We ran r2SCAN on Y2PtAu (space group Amm2, orthorhombic) and found that its colour CIELAB (L*) is 73, its colour CIELAB (a*) is 9, its colour CIELAB (b*) is 3 and its colour CIELAB (C*) is 9.
When Ca3Mn2N4 (space group C2/m, monoclinic) is calculated with HSE06, the computed least direct gap is 0.14 eV.